Computed values

- CrAgNaO4 [I-4, tetragonal]: r²SCAN formation enthalpy -1.53 eV/atom
- GaAlPt2NiTi [Pmm2, orthorhombic], Pmm2 order with 0% unlike pairs: optPBE-vdW (remark: doubtful: it includes the strain energy of another functional's geometry) formation enthalpy -0.64 eV/atom
- SnBa2P2 [Immm, orthorhombic]: r²SCAN formation enthalpy -0.91 eV/atom
- TiSe2 [P4_2/mnm, tetragonal]: RPA@r²SCAN formation enthalpy -1.05 eV/atom
- Li5NCl2 [Immm, orthorhombic]: r²SCAN formation enthalpy -1.29 eV/atom
- Al3Nb5C [P6_3/mcm, hexagonal]: GGA-PBEsol formation enthalpy -0.40 eV/atom
- ordered Mg0.25Hg0.5Zn0.25Te [Pmm2, orthorhombic]: AM05 formation enthalpy -0.36 eV/atom
- Ag5Sc2 [I4/mmm, tetragonal]: MACE-MPA-0 (machine-learned potential) formation enthalpy -0.09 eV/atom
- Sn8Ge3C5 [Pm, monoclinic]: PET-OMAD-S (machine-learned potential) formation enthalpy 0.63 eV/atom
- V3ZnN2 [P63/mmc]: r²SCAN formation enthalpy -0.91 eV/atom
- RhZnF6 [P-3, trigonal]: r²SCAN formation enthalpy -1.93 eV/atom
- Fe6Al5Ga3 [Pm]: SevenNet-l3i5 (machine-learned potential) formation enthalpy -0.28 eV/atom